DFT results

| compound | space group | functional | bulk modulus [GPa] |
|---|---|---|---|
| MnCo4In11 | P2/m | DFT (r2SCAN) | 82 |
| cubic ZnIn₅O₈ | F4̄3m | r2SCAN+rVV10 | 155 |
| hexagonal FeZn₃ | P6₃/mmc | DFT (r2SCAN) | 113 |
| rhombohedral NaGe₃O | R3̄m | r2SCAN+rVV10 | 67 |
| orthorhombic Ba₂GaPSe₂ | Pnma | DFT (r2SCAN) | 41 |
| orthorhombic Ac₂Cu₂O₅ | Pbam | r2SCAN+U | 137 |
| rhombohedral YHfN₂ | R3̄m | DFT (r2SCAN) | 223 |
| orthorhombic Zn₃Ga₄N₆ | Pnnm | DFT (r2SCAN) | 76 |
| orthorhombic RbPrZnS₃ | Pnma | r2SCAN+rVV10 | 52 |
| TiVO2 | Pbcm | r2SCAN+U | 162 |
| HfZr7O16 | I-4m2 | DFT (r2SCAN) | 190 |
| trigonal MoAlSi | P3₂12 | DFT (r2SCAN) | 190 |